With PET-OMAD-S (machine-learned potential), we obtain for a neutral vacancy on the selenium sublattice (VSe) (next to 1 Mg and 3 Zn) in Mg₂Zn₄S₃Se₃ in Cm, No. 8 (48-atom cell, from the pure elements) a ΔEf of 3.35 eV. With r2SCAN+SOC, we obtain for a neutral vacancy on the sulfur sublattice (VS) (site 8 of 9) in a sheet of W₂Mo₃S₉Se (30-atom cell, from the pure elements) (remark: doubtful: it includes the strain energy of another functional's geometry) a ΔEf of 2.86 eV. Calculations on a neutral vacancy on the oxygen sublattice (VO) (site 3 of 3) in bismuth gallium oxide BiGaO₃ in Pmc2₁, No. 26 (30-atom cell, from the pure elements) with r2SCAN yield a ΔEf of 4.17 eV. Calculations on a neutral vacancy on the tellurium sublattice (VTe) (next to 2 Rh, 1 Ru and 1 Te) in ruthenium rhodium telluride RuRhTe₄ in P2₁/c, No. 14 (24-atom cell, from the pure elements) with PBEsol yield a ΔEf of 2.33 eV. With LDA, we obtain for a neutral H interstitial in Sc4Pt2AuAg in R-3m (32-atom cell, from the pure elements) (remark: doubtful: it includes the strain energy of another functional's geometry) a ΔEf of -0.50 eV. With PET-OMat-S (machine-learned potential), we obtain for neutral yttrium on the zinc site (YZn) in Y-Ir-Zn compound Y₈IrZn₂ in P1̄, No. 2 (33-atom cell, from the pure elements) a ΔEf of 1.56 eV. Calculations on neutral tellurium on the zinc site (TeZn) (site 7 of 7) in Zn₇S₂Te₅ in R3m, No. 160 (42-atom cell, from the pure elements) with PBEsol (remark: doubtful: it relaxed to a cell whose proportions differ from the given one's by over 8%) yield a ΔEf of 1.94 eV. Calculations on neutral platinum on the aluminum site (PtAl) in platinum aluminum oxide PtAlO₄ in I4₁md, No. 109 (24-atom cell, from the pure elements) with r2SCAN (remark: doubtful) yield a ΔEf of 6.32 eV. With PBEsol, we obtain for a neutral vacancy on the copper sublattice (VCu) in Y-Pt-Cu compound YPt₂Cu in P4/mmm, No. 123 (32-atom cell, from the pure elements) (remark: doubtful) a ΔEf of 0.88 eV. Calculations on neutral niobium on the tungsten site (NbW) in Nb-W-Al compound Nb₆WAl in Pm3̄, No. 200 (32-atom cell, from the pure elements) with MACE-MPA-0 (machine-learned potential) yield a ΔEf of 0.48 eV. With SCAN+rVV10, we obtain for a neutral vacancy on the palladium sublattice (VPd) (site 2 of 4) in Pd-Au-In compound Pd₉AuIn₂ in P4/mmm, No. 123 (24-atom cell, from the pure elements) (remark: doubtful: it includes the strain energy of another functional's geometry) a ΔEf of 1.28 eV. Calculations on neutral gold on the bismuth site (AuBi) in K-Au-Bi compound K₅AuBi₂ in R3̄m, No. 166 (32-atom cell, from the pure elements) with MS2 (remark: doubtful: it includes the strain energy of another functional's geometry) yield a ΔEf of 1.95 eV. With r2SCAN, we obtain for neutral strontium on the magnesium site (SrMg) (8-fold site) in Sr-Mg-Al compound Sr₄Mg₃Al in P4/mmm, No. 123 (32-atom cell, from the pure elements) a ΔEf of 0.55 eV. With HSE06, we obtain for a neutral O vacancy in TiMn2O6 in P-31m (27-atom cell, from the pure elements) (remark: not the ground state; doubtful: it includes the strain energy of another functional's geometry) a ΔEf of 1.89 eV. With MACE-MPA-0 (machine-learned potential), we obtain for neutral sulfur on the copper site (SCu) in Cu₂Cr₃SbS₈ in R3̄m, No. 166 (28-atom cell, from the pure elements) a ΔEf of 2.20 eV. With r2SCAN, we obtain for a neutral Bi vacancy (site 2 of 2) in RuAgBi2O6 in R3 (30-atom cell, from the pure elements) a ΔEf of 3.98 eV.